DFT results

cubic Pd₃In₇ in Im-3m was studied in rev-vdW-DF2, where its density of states within about 0.4 eV of the Fermi level equals 0.232 states/eV per atom. Within r2SCAN+rVV10, an O_C center in trigonal CV₂ in P-3m1 (1/9 substitution) is found to have a density of states within about 0.4 eV of the Fermi level of 0.518 states/eV per atom. trigonal TiPt₄Se₅Te₅ in P3m1 was studied in rVV10, where its density of states within about 0.4 eV of the Fermi level equals 0.457 states/eV per atom, its spin polarisation near the Fermi level equals 8.72 % and its largest spin moment on one atom equals 0.197 μB. Within GGA-PBEsol, a Mn_Co× center in tetragonal Mn₂CoPtNi₂Al₂ in P-4m2 (cell size N_atoms = 32) (remark: doubtful) is found to have a density of states within about 0.4 eV of the Fermi level of 0.577 states/eV per atom, a spin polarisation near the Fermi level of 10.21 %, a net spin moment of the cell of 29.74 μB and a largest spin moment on one atom of 3.189 μB. A Nb_Zr center in tetragonal ZrIn₂Ga in P4/mmm (1/8 substitution) was studied in r2SCAN+D3(BJ)-ATM, where its density of states within about 0.4 eV of the Fermi level equals 0.407 states/eV per atom. Within vdW-DF-cx, a neutral Al vacancy in Pt7Al in Fm-3m (32-atom cell) is found to have a density of states within about 0.4 eV of the Fermi level of 1.025 states/eV per atom. An As_Te center (site 3 of 3) in trigonal Hf₂TiSe₃Te₃ in P3m1 (1/12 substitution) was studied in r2SCAN-L, where its density of states within about 0.4 eV of the Fermi level equals 0.221 states/eV per atom. An Au_In× center in cubic AuCu₄In in F-43m (cell size N_atoms = 24) was studied in r²SCAN, where its density of states within about 0.4 eV of the Fermi level equals 0.320 states/eV per atom. Within HSE12s, a Si_As center (next to 2 As and 8 V) in monoclinic V₅As₃ in C2/c (1/12 substitution) (remark: doubtful: the average over energy may be far from the value at the Fermi level itself, and can even change the other way) is found to have a density of states within about 0.4 eV of the Fermi level of 0.406 states/eV per atom. Within GGA-PBEsol, a V_C× center (site 1 of 2) in monoclinic SnGe₁₃C₂ in Cm (cell size N_atoms = 48) is found to have a density of states within about 0.4 eV of the Fermi level of 0.175 states/eV per atom. A neutral Ru vacancy (next to 2 Co, 4 Ge, 4 Ru and 4 Si) in Ru3Co3Ge2Si4 in Amm2 (36-atom cell) was studied in AM05, where its density of states within about 0.4 eV of the Fermi level equals 0.573 states/eV per atom, its spin polarisation near the Fermi level equals 1.13 %, its net spin moment of the cell equals 4.357 μB and its largest spin moment on one atom equals 0.584 μB. Within r²SCAN, a V_N× center (site 3 of 3) in tetragonal Hf₄ZrC₂N₃ in I4mm (cell size N_atoms = 50) is found to have a density of states within about 0.4 eV of the Fermi level of 0.240 states/eV per atom. A Te_P center in trigonal Al₄N₃P in P3m1 (1/4 substitution) was studied in TPSS, where its density of states within about 0.4 eV of the Fermi level equals 0.101 states/eV per atom. Within GGA-PBEsol, a Ca_Ru center in rutile-type ruthenium(IV) oxide (1/8 substitution) is found to have a density of states within about 0.4 eV of the Fermi level of 0.593 states/eV per atom. Within HSE06, hexagonal TiCu₃Al₂ in P6₃/mmc is found to have a density of states within about 0.4 eV of the Fermi level of 0.360 states/eV per atom. MnCo10Ni in Pmm2 was studied in r²SCAN, where its density of states within about 0.4 eV of the Fermi level equals 0.831 states/eV per atom, its spin polarisation near the Fermi level equals -62.83 % and its largest spin moment on one atom equals 3.025 μB. Within HSE06, a neutral Y vacancy (20-fold site) in Y3Ir7Ni2 in C2/m (36-atom cell) is found to have a density of states within about 0.4 eV of the Fermi level of 0.626 states/eV per atom. tetragonal Mg₃ScPt₁₂ in P4/mmm was studied in HSE06, where its density of states within about 0.4 eV of the Fermi level equals 0.613 states/eV per atom. Within r2SCAN+SOC, a Mn_Cu center in tetragonal Co₂CuAl₃ in P4/mmm (1/4 substitution) is found to have a density of states within about 0.4 eV of the Fermi level of 0.424 states/eV per atom. A V_P× center in monoclinic Y₄AsP₂ in P2₁/m (cell size N_atoms = 28) was studied in rev-vdW-DF2, where its density of states within about 0.4 eV of the Fermi level equals 0.676 states/eV per atom. monoclinic ScW₅ in C2/m was studied in r2SCAN+rVV10, where its density of states within about 0.4 eV of the Fermi level equals 0.663 states/eV per atom. A Hf_Pt× center in tetragonal HfPtNiZn in I-4m2 (cell size N_atoms = 32) was studied in r²SCAN, where its density of states within about 0.4 eV of the Fermi level equals 0.510 states/eV per atom. A Cu_Ti× center (8-fold site) in rhombohedral Ti₃Co₄Cu in R-3m (cell size N_atoms = 32) was studied in GGA-PBEsol, where its density of states within about 0.4 eV of the Fermi level equals 0.648 states/eV per atom. hexagonal CaPt₃B in P-6m2 was studied in r2SCAN+SOC, where its density of states within about 0.4 eV of the Fermi level equals 0.217 states/eV per atom. Pb substituting for Nb (site 2 of 2) in monoclinic Nb6C5 in C2/m (1 in 18) was studied in HSE12s, where its density of states within about 0.4 eV of the Fermi level equals 0.295 states/eV per atom. A Zn_Ga center in monoclinic Fe₂CoGaC in P2/m (1/6 substitution) was studied in r²SCAN, where its density of states within about 0.4 eV of the Fermi level equals 0.594 states/eV per atom, its spin polarisation near the Fermi level equals -41.84 %, its net spin moment of the cell equals 31.98 μB and its largest spin moment on one atom equals 2.212 μB. Within LDA, a V_Zr× center in cubic ZrNbW₄ in F-43m (cell size N_atoms = 24) is found to have a density of states within about 0.4 eV of the Fermi level of 0.606 states/eV per atom. A V_B× center (site 2 of 2) in monoclinic InB₄Sb₅ in Cm (cell size N_atoms = 30) was studied in GGA-PBEsol, where its density of states within about 0.4 eV of the Fermi level equals 0.204 states/eV per atom. Within r²SCAN, monoclinic Hf₂Ti₃VN₆ in Pm is found to have a density of states within about 0.4 eV of the Fermi level of 0.395 states/eV per atom, a spin polarisation near the Fermi level of 8.69 % and a largest spin moment on one atom of 1.790 μB. An O_N center (site 2 of 3) in trigonal Nb₅WC₃N₃ in P3m1 (1/12 substitution) was studied in AM05, where its density of states within about 0.4 eV of the Fermi level equals 0.372 states/eV per atom. A Nb_Ta center (next to 7 Al, 5 Cu, 1 Ta and 3 W) in monoclinic Ta₃WCu₄Al₄ in Cm (1/9 substitution) was studied in HSE06, where its density of states within about 0.4 eV of the Fermi level equals 0.279 states/eV per atom. Within vdW-DF3-opt2, an Y_La center (12-fold site) in tetragonal La₃Cu in P4/mmm (1/24 substitution) is found to have a density of states within about 0.4 eV of the Fermi level of 1.259 states/eV per atom.